{"compound": "(111) surface of aluminum, initially bare, with 1.2 oxygen atoms added per square nanometer", "system": "recoil ejection of AlO from the surface, outward-normal kick to the whole AlO group incl. shared ligands, 9 Al-Al and 2 O-Al bonds to the surface, Al 0.76 Å below the highest atom, 0.83 nm² cell, 0 K, single trajectory at 11.1 eV recoil", "method": "r2SCAN molecular dynamics", "Ek of AlO normal to the surface (t = 65.92 fs) [eV]": 3.23, "Ek of AlO normal to the surface (t = 79.43 fs) [eV]": 2.45, "Ek of AlO normal to the surface (t = 97.04 fs) [eV]": 1.89, "Ek of AlO normal to the surface (t = 114.08 fs) [eV]": 1.69}